rhombohedral Sr4AgF10 (R-3m) was studied in r²SCAN, where its mean spins with what they induce (Ag) equals 1 μB.
Within r²SCAN, Ba2GdNbO6 (I4/m) is found to have a mean spins with what they induce (Gd) of 7 μB.